First-principles data

monoclinic HfO2 (P21/c), Be on Hf's site, net spin 1 μB at charge -1 and 0 μB at charge -2 by HISS (remark: it has rearranged away from the named sites; one charge is never the lowest (negative U); such barriers missed their lab check, and real ones can be far lower) -> classical electron trapping barrier from configuration-coordinate potential energy curves, defect charge -1 before capture 1.96 eV, Marcus barrier for electron capture in charge state -1 2.30 eV
β-Si3N4, silicon-site germanium (GeSi), total magnetic moment 0 μB for q = 0 and 1 μB for q = -1 by r2SCAN meta-GGA (remark: one charge is never the lowest (negative U); such barriers missed their lab check, and real ones can be far lower) -> Eb,p (classical, CC diagram, q = -1 before capture) 2.33 eV
wurtzite GaN (P63mc), vacancy of N, net spin 0 μB at charge +3 and 1 μB at charge +2 by DD-r2SCAN (remark: one charge is never the lowest (negative U); from an extrapolated curve; such barriers missed their lab check, and real ones can be far lower) -> classical electron trapping barrier from configuration-coordinate potential energy curves, defect charge +3 before capture 1.20 eV